Simulation summary

a free-standing (101) film of 3 cation layers cut from monoclinic (P21/c) ZrO2, bare by PBEsol on r2SCAN+rVV10 geometries (remark: not checked against measurements; it may have no barrier to the lower form; only metastable) → surface energy σ (mean of both faces) 1.8 J m⁻², ΔE vs. bulk monoclinic (P21/c) 1576.1 meV per cation, abs. face-to-face vacuum-level offset 0.01 eV
polar o-phase (Pca21) Hf0.5Zr0.5O2 (111) film with 5 layers of metal ions and vacuum on both sides, polar axis c, Hf and Zr in alternate planes, with 3 H2O taken up on each face and 1 × (H⁺ taken off on the positive face and H⁺ added on the negative face) per 45 Å² cell by r2SCAN+rVV10 (remark: not checked against measurements) → surface energy σ (mean of both faces, relative to the crystal and free H2O at 0 K) 0.1 J m⁻², E_form from bulk monoclinic P21/c and free molecular H2O at 0 K 63.2 meV per cation, polymorph energy of the bulk from which the slab was cut, measured from the monoclinic (P21/c) bulk 38.7 meV per cation, energy change per cell on H2O uptake, relative to the bare film (negative if favourable) -8.928 eV
a free-standing (001) film of 6 cation layers cut from polar orthorhombic (Pca21) HfO2, polar axis c, with 1 × (F⁻ added on the positive face and O replaced by F on the negative face) per 26 Å² cell by r2SCAN on r2SCAN+rVV10 geometries (remark: not checked against measurements) → surface energy σ (mean of both faces, relative to the crystal and free HF and H2O at 0 K) 1.2 J m⁻², total energy referenced to the monoclinic (P21/c) bulk crystal and isolated HF and H2O at T = 0 K 376.1 meV per cation, polymorph energy of the bulk from which the slab was cut, measured from the monoclinic (P21/c) bulk 61.7 meV per cation, E_vac at the face with positive polarisation charge referenced to E_vac at the face with negative polarisation charge -0.99 eV